DFT results

1. BiOBrCl2 (space group C2/m): r2SCAN+rVV10 electric field gradient Vzz at the Br site 116.32 10²¹ V/m², field-gradient asymmetry (Vxx − Vyy)/Vzz at the Br nucleus 0.06, ν_NQR(⁷⁹Br) 434.4 MHz, ⁷⁹Br nuclear quadrupole coupling constant 868.2 MHz
2. RbAu (space group Pm-3m): r2SCAN+rVV10 magnetic moment 0.00 μB/atom
3. Na2ScIO6 (space group R-3): DFT-r2SCAN magnetic moment 0.00 μB/atom
4. CaMgZr2N4 (space group R-3m): DFT-r2SCAN crystal density 5.09 g/cm^3, E_compound − E_competing phases 13 meV per atom, energy of cohesion 5.97 eV atom⁻¹
5. 3R-WS2: r2SCAN+rVV10 εs 10.7
6. SrPbAlNbO6 (space group Imm2): DFT-r2SCAN E_form -2.56 eV atom⁻¹
7. Rb2Cu2SiSe4 (space group C222): r2SCAN+rVV10 cell volume per atom 25.6 Å3/atom
8. Nb2Pd (space group P-3m1): r2SCAN, from the Fermi surface direction-averaged plasma frequency 6.37 eV